r2SCAN run on amorphous oxide with a metal composition of In:Ga:Zn = 3:1:1, O atom (neighbours Ga at 1.88 Å (which has 5 O), Zn at 1.95 Å (4 O), In at 2.11 Å (6 O); 2.21 Å from the defect) at an O vacancy (charge +2; the missing O was bonded to 1 In and 2 Ga; nearest metals Ga at 2.1 Å, Ga at 2.2 Å, In at 2.8 Å, In at 3.4 Å and In at 3.5 Å) (remark: not checked against measurements; a learned potential made the glass; without the cell's charged background, about 0.2 eV higher per unit of positive charge; with the core hole its sign may differ) finished: initial-state O 1s binding-energy shift (relative to its element's mean in the defect-free film) = -0.21 eV, initial-state O 1s binding-energy shift (relative to the same atom without the defect) = 0.77 eV
B2GP-PLYP-D3(BJ)//ωB97X-D3(BJ) run on gaseous SePhCl, name: chloro(phenyl)selenium (remark: not checked against measurements) finished: vertical ionization energy = 8.59 eV, adiabatic ionization energy = 8.16 eV, vertical electron affinity = 0.50 eV, adiabatic electron affinity = 1.73 eV, anion vertical detachment energy = 3.09 eV
HSE06 run on a C dangling bond (backed by three Si) near the interface of Al2O3 on 4H-SiC(0001), 0.9 Å into the 4H-SiC from interface 2, the C face, (000-1), of 4H-SiC against Al2O3, total charge 0, reaction: C-H + H′2 → C-H′ + HH′ (remark: one path at one site in one model; more than one step, with one saddle converged; this method missed its lab check) finished: forward barrier = 1.51 eV, reverse barrier = 1.51 eV
rev-vdW-DF2 run on RuO4 adsorbed on Ru/Si-terminated CsCl-type RuSi(110) precovered with 7.2 CH3 per nm², cell cross-section 0.97 nm^2 (remark: the surface itself rearranges; an adsorbed state may be short-lived) finished: shortest bond from adsorbate Ru to surface Ru = 2.29 Å, shortest bond from adsorbate Ru to surface Si = 2.84 Å, shortest bond from adsorbate O to surface Si = 1.68 Å, shortest bond from adsorbate O to surface Ru = 2.18 Å, longest Ru-O bond length within the adsorbate = 2.23 Å